Computed values

- YScNi2B2C2 (P4mm): r2SCAN meta-GGA reflectance at a wavelength of 450 nm 48 %, reflectance at a wavelength of 550 nm 48 %, reflectance at a wavelength of 633 nm 50 %, reflectance at a wavelength of 650 nm 49 %
- Cs2Cu2PuO6 (R-3m): HSE06 hybrid DFT calculated electronic band gap 1.58 eV